Simulation summary

r2SCAN predicts that a •C≡Si3 center with H added close to the SiO2/4H-SiC{0001} interface (1.0 Å into the 4H-SiC from interface 2, the C face, (000-1), of 4H-SiC against SiO2) (remark: one site in one model; this method missed its lab check) has a C-H bond length (charge state 0) of 1.097 Å, a harmonic C-H stretch wavenumber (charge state 0) of 3039 cm-1, an anharmonic C-H stretch wavenumber (charge state 0) of 2923 cm-1, a harmonic C-D stretch wavenumber (charge state 0) of 2232 cm-1 and an anharmonic C-D stretch wavenumber (charge state 0) of 2168 cm-1.